With ωB97M-V/SMD//B3LYP-D4, we obtain for water-induced Si–O bond scission in aqueous SiF3-OSi(OH)3 (a molecular model of SiO2) (1 further explicit water, in pure water, associative path) (remark: this method missed its lab check; the vibrations don't confirm a saddle) a Gibbs energy barrier at 25 °C (largest rise from the reactants or any minimum reached first) of 49.4 kJ/mol and a log10 of the Eyring rate per bond in s⁻¹ (25 °C, in pure water) of 4.1.
With LC-ωPBE-D3(BJ)/SMD//B3LYP-D4, we obtain for Si–O scission in SiF3-OH by H3PO4(aq) (1 M etchant, 3 more waters treated explicitly, associative channel) (remark: this method missed its lab check; rough, as its top isn't a saddle) a Gibbs energy barrier at 25 °C (largest rise from the reactants or any minimum reached first) of 45.9 kJ/mol and a log10 of the Eyring rate per bond in s⁻¹ (25 °C, 1 mol/L of etchant) of 4.8.
Calculations on cleavage of Si-O in Si(OH)3-OC2H5 (cluster model for deposited SiO2) by anionic OH⁻, in water (1 M etchant, 3 more waters treated explicitly, associative channel) with LC-ωPBE-D3(BJ)/SMD//B3LYP-D4 (remark: this method missed its lab check) yield a Gibbs energy barrier at 25 °C (largest rise from the reactants or any minimum reached first) of 50.0 kJ/mol and a log10 of the Eyring rate per bond in s⁻¹ (25 °C, 1 mol/L of etchant) of 4.0.
With r2SCAN-D4/SMD//B3LYP-D4, we obtain for the aqueous cleavage of the Ga-O bond of GaCl2(H2O)-OGa(OH)2(H2O) (a cluster model of Ga2O3) by OH⁻ (3 further explicit waters, etchant at 1 mol/L, hydrolysis) (remark: this method missed its lab check; the metal has fewer neighbors than in many solids, so may react far more easily than its film; the metal may hold too few waters; ωB97M-V's barriers on metals are below measured ones; forms with a further bridge, which can be much lower, were left out) a Gibbs energy barrier at 25 °C (largest rise from the reactants or any minimum reached first) of 27.8 kJ/mol and a log10 of the Eyring rate per bond in s⁻¹ (25 °C, 1 mol/L of etchant) of 7.9.
Calculations on the aqueous cleavage of the Si-Sb bond of SiF3-SbH2 (a cluster model of antimony-doped silicon) by HF (extra explicit waters: 3, etchant: 1 M, mechanism: associative, path: alternative to the lowest found) with r2SCAN-D4/SMD//B3LYP-D4 (remark: this method missed its lab check) yield a Gibbs energy barrier at 25 °C (largest rise from the reactants or any minimum reached first) of 55.6 kJ/mol.
Calculations on the aqueous oxidation of the Si-Si bond of SiH(OH)-Si on an edge of a ten-atom cage cut from silicon and capped with H, as on a (100) face (a cluster model of silicon) by H2O2 with NH3 (3 further explicit waters, etchant at 1 mol/L, its parts already together, multistep oxidation) with r2SCAN-D4/SMD//B3LYP-D4 (remark: this method missed its lab check) yield a Gibbs energy barrier at 25 °C (largest rise from the reactants or any minimum reached first) of 39.1 kJ/mol and a log10 of the Eyring rate per bond in s⁻¹ (25 °C, 1 mol/L of preassociated etchant) of 5.9.
With LC-ωPBE-D3(BJ)/SMD//B3LYP-D4, we obtain for the aqueous cleavage of the Si-O bond of SiF3-OAl(OH)3⁻ (a cluster model of a silicate of Al) by water (helped by H3PO4) (1 M etchant, 3 more waters treated explicitly, associative channel) (remark: this method missed its lab check; the vibrations don't confirm a saddle; the metal has fewer neighbors than in many solids, so may react far more easily than its film; the metal may hold too few waters; forms with a further bridge, which can be much lower, were left out) a Gibbs energy barrier at 25 °C (largest rise from the reactants or any minimum reached first) of 40.2 kJ/mol and a log10 of the Eyring rate per bond in s⁻¹ (25 °C, 1 mol/L of etchant) of 5.7.
Calculations on Hf–O bond cleavage in Hf(OH)3-OHf(OH)3 (a cluster model of HfO2) by HF in aqueous solution (+2 explicit H₂O, c(etchant) = 1 mol/L, metal first coordinates the entering group, alternative to the most favorable path found) with LC-ωPBE-D3(BJ)/SMD//B3LYP-D4 (remark: this method missed its lab check; the metal has fewer neighbors than in many solids, so may react far more easily than its film; the metal may hold too few waters; ωB97M-V's barriers on metals are below measured ones; forms with a further bridge, which can be much lower, were left out) yield a Gibbs energy barrier at 25 °C (largest rise from the reactants or any minimum reached first) of 51.4 kJ/mol.
Calculations on Si–O bond cleavage in Si(OSiH3)3-OSiH3 (a cluster model of SiO2) by H2F3⁻ in aqueous solution (1 M etchant, 3 more waters treated explicitly, associative channel) with r2SCAN-D4/SMD//B3LYP-D4 (remark: this method missed its lab check) yield a Gibbs energy barrier at 25 °C (largest rise from the reactants or any minimum reached first) of 51.7 kJ/mol and a log10 of the Eyring rate per bond in s⁻¹ (25 °C, 1 mol/L of etchant) of 3.7.
Calculations on the reaction in which the OH⁻ anion, accompanied by the N(CH3)4⁺ cation, splits the Si–O bond of Si(OSiH3)(CH3)2–OSiH3 (a cluster model of a low-permittivity organosilicate) in water (3 more waters included explicitly, 1 mol dm⁻³ etchant with its components already associated, proceeds associatively) with ωB97M-V/SMD//B3LYP-D4 (remark: this method missed its lab check) yield a Gibbs energy barrier at 25 °C (largest rise from the reactants or any minimum reached first) of 57.3 kJ/mol and a log10 of the Eyring rate per bond in s⁻¹ (25 °C, 1 mol/L of preassociated etchant) of 2.7.
With ωB97M-V/C-PCM//B3LYP-D4, we obtain for the aqueous cleavage of the Si-C bond of SiF3-CH2NH2 (a cluster model of a low-k film, as made or after a plasma) by F⁻ (1 M etchant, 3 more waters treated explicitly, associative channel) (remark: this method missed its lab check) a Gibbs energy barrier at 25 °C (largest rise from the reactants or any minimum reached first) of 107.4 kJ/mol and a log10 of the Eyring rate per bond in s⁻¹ (25 °C, 1 mol/L of etchant) of -6.0.
With PBE0-D3(BJ)/SMD//B3LYP-D4, we obtain for the aqueous oxidation of the Ge-Si bond of GeH2F-SiH3 (a cluster model of SiGe) by H2O2 (3 further explicit waters, etchant at 1 mol/L, multistep oxidation) (remark: this method missed its lab check; ωB97M-V's barriers for Ge and SiGe are far above those from measured etch rates) a Gibbs energy barrier at 25 °C (largest rise from the reactants or any minimum reached first) of 100.6 kJ/mol and a log10 of the Eyring rate per bond in s⁻¹ (25 °C, 1 mol/L of etchant) of -4.8.
Calculations on the aqueous oxidation of the Si-Si bond of SiH2(SiH3)-SiH3 (a cluster model of silicon) by HO2⁻ (2 further explicit waters, etchant at 1 mol/L, an alternative to the lowest path found, multistep oxidation) with LC-ωPBE-D3(BJ)/SMD//B3LYP-D4 (remark: this method missed its lab check) yield a Gibbs energy barrier at 25 °C (largest rise from the reactants or any minimum reached first) of 84.9 kJ/mol.
With ωB97M-V/C-PCM//B3LYP-D4, we obtain for H3O⁺-mediated In–P bond hydrolysis in InCl2(H2O)–PH2 (InP cluster model) in aqueous solution (3 additional explicit water molecules, 1 M etchant, hydrolysis) (remark: this method missed its lab check; the metal has fewer neighbors than in many solids, so may react far more easily than its film; the metal may hold too few waters; ωB97M-V's barriers on metals are below measured ones) a Gibbs energy barrier at 25 °C (largest rise from the reactants or any minimum reached first) of 59.7 kJ/mol and a log10 of the Eyring rate per bond in s⁻¹ (25 °C, 1 mol/L of etchant) of 2.3.
Calculations on Si-C oxidation in Si(OH)2F-CH2SiH3 (SiC or SiCO cluster model) by H2O2 with F⁻, aqueous (3 extra waters included explicitly, relative to the preassociated etchant at 1 M, multistep oxidation path) with ωB97M-V/SMD//B3LYP-D4 (remark: this method missed its lab check; probably too high, as this functional overestimates saddles with a long O-O bond) yield a Gibbs energy barrier at 25 °C (largest rise from the reactants or any minimum reached first) of 141.5 kJ/mol and a log10 of the Eyring rate per bond in s⁻¹ (25 °C, 1 mol/L of preassociated etchant) of -12.0.
Calculations on the aqueous oxidation of the Si-Si bond of Si(OSiH3)(SiH3)(OH)-SiH3 (a cluster model of silicon with oxygen) by peracetic acid (+3 explicit H₂O, c(etchant) = 1 mol/L, stepwise oxidation, alternative to the most favorable path found) with r2SCAN-D4/SMD//B3LYP-D4 (remark: this method missed its lab check) yield a Gibbs energy barrier at 25 °C (largest rise from the reactants or any minimum reached first) of 53.8 kJ/mol.